Crystal	Space group	System	Method	Result
Nb2TiAs (110)	I-4	14.4 Å slab	DFT (PBEsol)	surface energy 1.8 J/m2
ZrHfB4 (11-20)	P6/mmm	7.9 Å slab	HISS+SOC	theoretical band gap 0.0 eV